Computed values

Crystal & Space group & Case & Theory & Result \\
\hline
ZrAsBr & - & 2D sheet, +4% biaxial strain in its plane & GGA-PBE & lowest optical phonon frequency at Γ (imaginary shown as negative) 75.28 cm⁻¹ \\
chalcopyrite MgSiAs$_{2}$ & I-42d & - & revPBE+D3 & lowest optical phonon frequency at Γ (imaginary shown as negative) 77.60 cm⁻¹ \\
Sn2Si3Ge5 & Imm2 & - & SevenNet-0 (machine-learned potential) & lowest optical phonon frequency at Γ (imaginary shown as negative) 46.16 cm⁻¹ \\
NaLiNb$_{2}$O$_{6}$ & R3 & at 4 GPa & GGA-PBEsol & lowest optical phonon frequency at Γ (imaginary shown as negative) 130.8 cm⁻¹; one-third of the trace of the high-frequency dielectric tensor 5.470; orientationally averaged refractive index in the long-wavelength limit 2.339; linear birefringence (e-ray index minus o-ray index) -0.041 \\
SrGa$_{2}$P$_{2}$ & P6$_{3}$/mmc & - & PET-OMAD-S (machine-learned potential) & lowest optical phonon frequency at Γ (imaginary shown as negative) 50.48 cm⁻¹ \\
TaTi$_{3}$Si$_{3}$Ge & Pm & - & PET-OMAD-S (machine-learned potential) & lowest optical phonon frequency at Γ (imaginary shown as negative) 122.2 cm⁻¹ \\
LiInCl$_{4}$ & R-3m & at 2 GPa & PET-OMAD-S (machine-learned potential) & lowest optical phonon frequency at Γ (imaginary shown as negative) -81.61 cm⁻¹ \\
HfSnO4 & Cmmm & +2% biaxial strain in the (001) plane & GGA-PBEsol & lowest optical phonon frequency at Γ (imaginary shown as negative) 120.2 cm⁻¹; one-third of the trace of the high-frequency dielectric tensor 4.556; orientationally averaged refractive index in the long-wavelength limit 2.134 \\
ordered HgSe$_{0.5}$Te$_{0.5}$ & P3m1 & - & AM05 & lowest optical phonon frequency at Γ (imaginary shown as negative) 16.66 cm⁻¹ \\
WAs$_{2}$ & P6$_{2}$22 & - & GGA-PBEsol & lowest optical phonon frequency at Γ (imaginary shown as negative) -85.56 cm⁻¹ \\
hcp Cu & P63/mmc & +2.4% biaxial strain in the (11-20) plane & r²SCAN & lowest optical phonon frequency at Γ (imaginary shown as negative) 86.02 cm⁻¹ \\
MgSiN$_{2}$ & P3m1 & on the lattice of MgGeN2 & GGA-PBEsol & lowest optical phonon frequency at Γ (imaginary shown as negative) 213.2 cm⁻¹ \\